Computed values

Q: What does r2SCAN+rVV10//rev-vdW-DF2 give for the cyclo-CH(SiCl3)CHCHCHCH adsorption structure on Ti5Si3(0001) with Si/Ti surface termination (remark: the same calculation in rev-vdW-DF2 missed its lab check; run without spin, with rev-vdW-DF2's change with spin added; the program warned about an electronic state)?
A: The adsorption energy (negative if bound) is -2.38 eV and the formation energy (against HCl(g), SiH4(g), CH4(g) and H2(g)) is 1.70 eV.

Q: What does HSE06-D3//r2SCAN+rVV10 give for SiHMe3 adsorbed on bare wurtzite ZnO(10-10) (not dissociated, surface concentration 0.75E14 cm-2) (remark: not checked against measurements; at best metastable, as a reacted form is lower in r2SCAN+rVV10)?
A: The adsorption energy (negative if bound) is -0.98 eV.

Q: What does RPBE//rev-vdW-DF2 give for TiCl4 adsorbed on Si-terminated C54-TiSi2(111) precovered with 5.9 I per nm² (1.36 nm² cell) (remark: the same calculation in rev-vdW-DF2 missed its lab check on clean surfaces; the layer has a lower arrangement that the search missed)?
A: The adsorption energy (negative if bound) is 0.47 eV.

Task: estimate the ωB97M-V//r2SCAN+rVV10 result for RuO4 adsorbed on Si0.5Ge0.5(100) terminated by OH at every dimer Si and H at every dimer Ge, on alternating sides of the row (not dissociated, surface concentration 0.82E14 cm-2) (remark: not checked against measurements; one random arrangement of the alloy; at best metastable, as a reacted form is lower in r2SCAN+rVV10; a bond of the surface opens).
Answer: adsorption energy (negative if bound) -3.66 eV

Task: estimate the RPBE-D3//r2SCAN+rVV10 result for BMe3 adsorbed on bare monoclinic HfO2(-111) (not dissociated, surface concentration 0.76E14 cm-2) (remark: not checked against measurements).
Answer: adsorption energy (negative if bound) -0.87 eV

Q: What does r2SCAN+rVV10//rev-vdW-DF2 give for Co(Me-amd)2 adsorbed on Co/Si-terminated CoSi(100) precovered with 2.6 N(CH3)2 per nm² (1.56 nm² cell, Me-amd: N,N'-dimethylacetamidinate) (remark: the same calculation in rev-vdW-DF2 missed its lab check on clean surfaces; the energy of spin polarization is rev-vdW-DF2's; the slab's lower magnetic state isn't used; may be bound too weakly, as this method favours another spin)?
A: The adsorption energy (negative if bound) is -2.76 eV and the change in adsorption energy from the clean surface (positive if weaker) is 2.22 eV.

Task: estimate the r2SCAN+rVV10//rev-vdW-DF2 result for Si3H8 adsorbed on Ni/Si-terminated NiSi(111) precovered with 1.9 dmap per nm² (1.54 nm² cell, dmap: 1-dimethylamino-2-propoxide) (remark: the same calculation in rev-vdW-DF2 missed its lab check on clean surfaces; an adsorbed state may be short-lived; it may split as it lands; the layer has a lower arrangement that the search missed).
Answer: adsorption energy (negative if bound) -0.42 eV

Q: What does optB88-vdW//rev-vdW-DF2 give for SiH2Cl2(ads) on NiSi2(111) (Si-term., 5.2 CH2CHCH2/nm² preadsorbed) (1.15 nm² surface supercell) (remark: the same calculation in rev-vdW-DF2 missed its lab check on clean surfaces; the surface itself rearranges; the layer has a lower arrangement that the search missed; the search may have missed a lower arrangement of the layer)?
A: The adsorption energy (negative if bound) is -0.52 eV and the change in adsorption energy from the clean surface (positive if weaker) is -0.08 eV.

Q: What does r2SCAN+rVV10//rev-vdW-DF2 give for IrF6 adsorbed on B-precovered Ir(211) with 3.7 B atoms per nm² (1.09 nm² surface supercell) (remark: the same calculation in rev-vdW-DF2 missed its lab check on clean surfaces)?
A: The adsorption energy (negative if bound) is -4.61 eV.

Task: estimate the RPBE//rev-vdW-DF2 result for Ru(C2H5)Cp(CO)2 adsorbed on Ru(10-15) precovered with 8.9 O per nm² (1.69 nm² surface supercell) (remark: the same calculation in rev-vdW-DF2 missed its lab check on clean surfaces; the layer rearranges into a higher form than its reference, and a lower one may exist; the layer has a lower arrangement that the search missed; the search may have missed a lower arrangement of the layer).
Answer: adsorption energy (negative if bound) -0.10 eV

Q: What does r2SCAN+rVV10//rev-vdW-DF2 give for Si3H8 adsorbed on Si-terminated PtSi(011) (axes b < a < c) carrying 15.8 preadsorbed Si per nm² (1.58 nm² surface supercell) (remark: the same calculation in rev-vdW-DF2 missed its lab check on clean surfaces; the search may have missed a lower arrangement of the layer)?
A: The adsorption energy (negative if bound) is -0.54 eV and the change in adsorption energy from the clean surface (positive if weaker) is -0.02 eV.

Q: What does RPBE-D3//r2SCAN+rVV10 give for atomic N adsorbed on AlN(10-10), with one NH2 on each top Al and one H on each top N (at an adsorbate coverage of 1.08 per square nanometre) (remark: not checked against measurements; at best metastable, as a reacted form is lower in r2SCAN+rVV10)?
A: The adsorption energy (negative if bound) is -0.21 eV and the adsorption energy (against half a free N2 molecule) is 4.85 eV.

Q: What does r2SCAN+rVV10//rev-vdW-DF2 give for MoI4 adsorbed on Zn-precovered Mo(110) with 14.3 Zn atoms per nm² (1.12 nm² surface supercell) (remark: the same calculation in rev-vdW-DF2 missed its lab check on clean surfaces)?
A: The adsorption energy (negative if bound) is -3.34 eV.

Q: What does rev-vdW-DF2//r2SCAN+rVV10 give for C2H4 on hydroxylated β-Ga2O3(010) carrying 5.8 on-top and 5.8 bridging OH groups per square nanometre (not dissociated, surface concentration 0.73E14 cm-2) (remark: not checked against measurements)?
A: The adsorption energy (negative if bound) is -0.32 eV.

Task: estimate the HSE06-D3//r2SCAN+rVV10 result for Ta(NtBu)(NEt2)3 adsorbed on bare hexagonal La2O3(0001) (not dissociated, surface concentration 0.62E14 cm-2) (remark: not checked against measurements).
Answer: adsorption energy (negative if bound) -2.50 eV

Task: estimate the optB88-vdW//rev-vdW-DF2 result for Co(EtCp)2 adsorbed on Si-terminated CoSi2(111) precovered with 2.7 N(CH3)2 per nm² (1.49 nm² surface supercell) (remark: the same calculation in rev-vdW-DF2 missed its lab check on clean surfaces).
Answer: adsorption energy (negative if bound) -1.65 eV

Q: What does optB88-vdW//rev-vdW-DF2 give for CH3 adsorbed on Si-terminated IrSi(011) (axes b < a < c) precovered with 8.9 CH3 per nm² (1.57 nm² surface supercell) (remark: the same calculation in rev-vdW-DF2 missed its lab check on clean surfaces; the layer has a lower arrangement that the search missed)?
A: The adsorption energy (negative if bound) is -1.39 eV and the change in adsorption energy from the clean surface (positive if weaker) is 1.27 eV.

Q: What does r2SCAN+rVV10 give for MoCl5 adsorbed on a free monolayer of WS2 (coverage 0.72 per nm², intact) (remark: not checked against measurements; the gap nearly closes, so it's sensitive to the cell and method)?
A: The adsorption energy (negative if bound) is -0.50 eV.

Q: What does RPBE//rev-vdW-DF2 give for SiF4 on the Si-terminated (10-12) surface of TaSi2 precovered with 3.9 Cl/nm² (1.53 nm² surface supercell) (remark: the same calculation in rev-vdW-DF2 missed its lab check on clean surfaces)?
A: The adsorption energy (negative if bound) is 0.09 eV and the change in adsorption energy from the clean surface (positive if weaker) is 0.01 eV.

Q: What does ωB97M-V//r2SCAN+rVV10 give for GaMe3 adsorbed on bare Ge(111), with adatoms and rest atoms (2×2) (not dissociated, surface concentration 0.60E14 cm-2) (remark: the same calculation in r2SCAN+rVV10 missed its lab check; at best metastable, as a reacted form is lower in r2SCAN+rVV10)?
A: The adsorption energy (negative if bound) is -0.83 eV.

Task: estimate the RPBE//rev-vdW-DF2 result for SiCl4 adsorbed on Ru/Si-terminated CsCl-type RuSi(110) precovered with 12.3 F per nm² (0.97 nm² cell) (remark: the same calculation in rev-vdW-DF2 missed its lab check on clean surfaces; the surface itself rearranges; the layer rearranges into a lower form than its reference; an adsorbed state may be short-lived; the layer has a lower arrangement that the search missed; may include a further rebuilding of the surface).
Answer: adsorption energy (negative if bound) 0.20 eV and change in adsorption energy from the clean surface (positive if weaker) -0.20 eV

Task: estimate the RPBE-D3//r2SCAN+rVV10 result for SiH(NMe2)3 adsorbed on bare In0.5Ga0.5As(110) (not dissociated, surface concentration 0.69E14 cm-2) (remark: the same calculation in r2SCAN+rVV10 missed its lab check; the alloy is an ordered stand-in).
Answer: adsorption energy (negative if bound) -0.81 eV

Task: estimate the rev-vdW-DF2 result for SiH3CH3 on the Si-terminated RhSi(011) surface (MnP type, axes b < a < c) with a precoverage of 20.2 Rh per nm² (1.58 nm² surface supercell) (remark: this method missed its lab check on clean surfaces; it may split as it lands).
Answer: adsorption energy (negative if bound) -1.21 eV and change in adsorption energy from the clean surface (positive if weaker) -0.72 eV

Task: estimate the r2SCAN+rVV10 result for adsorbed RuO4 on bare Pt(111) (not dissociated, surface concentration 0.94E14 cm-2) (remark: this method missed its lab check).
Answer: adsorption energy (negative if bound) -2.34 eV